First-principles data

- BaSiN2 [I-42d]: PBEsol Debye temperature from elastic constants 389.5 K
- yttrium niobate [#13]: SevenNet-0+D3(BJ) (machine-learned potential) Debye temperature from elastic constants 475.2 K
- Na5H4F [#166]: PBEsol Debye temperature from elastic constants 496.4 K
- NbV3C4 [#25]: PBEsol Debye temperature from elastic constants 513.3 K
- LaSH [#187]: LDA Debye temperature from elastic constants 410.4 K
- CoBiS [#31]: PBEsol Debye temperature from elastic constants 331.9 K
- BaIrGa2 [#166]: PBEsol Debye temperature from elastic constants 220.8 K
- CsScTe2 [#15]: PET-OMAD-S (machine-learned potential) Debye temperature from elastic constants 104.3 K